Computed values

| formula | symmetry | case | method | remark | result |
|---|---|---|---|---|---|
| cubic ZrCoZnIn | F-43m | - | r²SCAN+rVV10 | - | DOS within ~0.4 eV of EF 0.442 states/eV per atom |
| Ta3Nb3AsP5 | Cm | neutral P-on-Ta antisite (site 1 of 3), 36-atom cell, from the pure elements | HSE06 hybrid DFT | doubtful: it includes the strain energy of another functional's geometry | E_f 4.7 eV |
| AlB2-type magnesium diboride | - | substitutional Zr on the Mg site, 1/24 substitution | DFT (PBEsol) | - | energy of substitution -2.4 eV |
| tetragonal SrMgZn (101) | P4/nmm | d_slab = 7.9 Å | DFT (PBEsol) | - | work function 3.4 eV |